Computed values

According to HISS, substitutional chromium on the lanthanum site in hexagonal lanthana (space group P-3m1, trigonal) (net spin moment: 1 μB for charge +2, 2 μB for charge +1) (remark: this method missed its lab check) has a (2+/+) double donor level above the valence band of 1.39 eV and a (2+/+) double donor level below the conduction band of 4.51 eV.